* α-GaN, Zn substitutional on Ga adjacent to an Al substitutional on Ga, charge 0, spin 1/2, about C1 symmetry, nucleus: Ga with 4 N at 1.93 to 1.96 Å, 1.95 Å from the atom with the most spin, the 3rd highest in isotropic coupling's size of 3 such: PBEsol on HSE06 geometries (remark: the isotropic part lacks core polarization) isotropic ⁶⁹Ga hyperfine coupling a -44.7 MHz, axial ⁶⁹Ga hyperfine coupling b (A∥ = a + 2b) 1.69 MHz
* zinc-blende GaP (No. 216), Ga-on-P antisite defect, charge +1, spin 3/2, about Td symmetry, nucleus: Ga with 3 P at 2.34 Å and 1 Ga at 2.54 Å, 2.54 Å from the atom with the most spin, mean of 4 alike: HSE06 (remark: the ground state is unsure; the isotropic part lacks core polarization) isotropic ⁶⁹Ga hyperfine coupling a 64.9 MHz, axial ⁶⁹Ga hyperfine coupling b (A∥ = a + 2b) 23.7 MHz
* β-Ga2O3, Ti substitutional on Ga adjacent to a Li substitutional on Ga, charge +1, spin 1, on the Ga site with 4 O at a mean 1.84 Å and the Ga site with 6 O at a mean 2.00 Å, about C1 symmetry, nucleus: Ga with 4 O at 1.82 to 1.89 Å, 4.73 Å from the atom with the most spin: r²SCAN on HSE06 geometries (remark: the isotropic part lacks core polarization; in a test radical the isotropic part was over 25% off the all-electron value) isotropic ⁶⁹Ga hyperfine coupling a -39.7 MHz, axial ⁶⁹Ga hyperfine coupling b (A∥ = a + 2b) 0.78 MHz
* zinc-blende GaAs (No. 216), interstitial H adjacent to a Sn substitutional on Ga, charge +1, spin 1/2, about C3v symmetry, nucleus: Ga with 4 As at 2.44 to 2.48 Å and 1 H at 2.74 Å, 4.1 Å from the atom with the most spin, mean of 3 alike: DD-PBE0 on HSE06 geometries (remark: this charge is never the stable one; the isotropic part lacks core polarization) isotropic ⁶⁹Ga hyperfine coupling a 61.3 MHz, axial ⁶⁹Ga hyperfine coupling b (A∥ = a + 2b) 2.65 MHz
* indium gallium zinc oxide InGaZnO4 (No. 10), Sn substitutional on Ga adjacent to a Li substitutional on Zn, Ga and Zn ordered in rows, charge +1, spin 1/2, about C1 symmetry, nucleus: Ga with 5 O at 1.85 to 2.12 Å, 1.97 Å from the atom with the most spin: HSE06 (remark: the isotropic part lacks core polarization) isotropic ⁶⁹Ga hyperfine coupling a -65.3 MHz, axial ⁶⁹Ga hyperfine coupling b (A∥ = a + 2b) -1.06 MHz